DFT results

- amorphous InGaZnO4 with a low mass density of 5.24 g cm⁻³, O atom (bonded to 1 In and 2 Ga; 3.72 Å from the defect) at interstitial H (charge -1; as a hydroxyl; nearest metals Zn at 2.5 Å, In at 2.5 Å, In at 2.6 Å, Zn at 2.6 Å and In at 3.6 Å): r2SCAN meta-GGA (remark: such values missed their lab check; a learned potential made the glass; metals trap two of the electrons, and in HSE06 such forms are almost never as stable as charge +1; includes a lasting rearrangement of the glass) C_Q (e²qQ/h) of ¹⁷O -5.38 MHz, ηQ 0.82